DFT (PBEsol) predicts that the Co-decorated Σ3(112)/[11̄0] STGB in fcc-Rh (substitutional at Rh site, 5.65 solute atoms/nm²) has a magnetic moment of the Co solute of 1.55 Bohr magnetons.
DFT (PBEsol) gives Co solute at the Σ19(331)[11̄0] STGB in fcc Cu (substitutional at Cu site, 0.9 solute atoms/nm²) (remark: the solute's site lies off the boundary plane) a magnetic moment of the Co solute of 1.20 Bohr magnetons.